DFT-PBE gives a 2D slab of MoVTaO<sub>8</sub> an E<sub>f</sub> of -2.24 eV atom⁻¹.
DFT-PBEsol predicts that MoTiLiNaO<sub>6</sub> in R3 has an E<sub>f</sub> of -2.42 eV atom⁻¹.
DFT (LDA) gives TiSiO<sub>4</sub> in Cmmm an E<sub>f</sub> of -3.24 eV atom⁻¹.
DFT (LDA) gives TiHfGeSi<sub>3</sub> in C2 an E<sub>f</sub> of -0.57 eV atom⁻¹.